Simulation summary

- Zr diffusion in bulk Ru: RPBE (remark: the same calculation in r2SCAN missed its lab check) substitutional zirconium energy relative to the most stable zirconium state there 0.00 eV, ΔE(Zr_Ru–V_Ru) vs. the lowest-energy Zr configuration there 2.27 eV
- Zr diffusion along the coincidence interface of Cu(111) with Ta-terminated WC-type TaN(0001), matched at 4:3 surface cells, rotated by 30°, TaN strained by -0.6% and -0.6%: RPBE (remark: the same calculation in r2SCAN missed its lab check; an idealized interface) substitutional zirconium energy relative to the most stable zirconium state there 0.00 eV, ΔE(Zr_Cu–V_Cu) vs. the lowest-energy Zr configuration there 0.14 eV
- Zr diffusion along the coincident-site Ir(111)/SiO₂(0001) heterointerface (O-terminated α-quartz SiO₂), matched at 13:4 surface cells, rotated by 13.9°, SiO2 strained by -0.4% and -0.4%: r2SCAN (remark: this method missed its lab check; an idealized interface) substitutional zirconium energy relative to the most stable zirconium state there 0.00 eV, ΔE(Zr_Ir–V_Ir) vs. the lowest-energy Zr configuration there 0.05 eV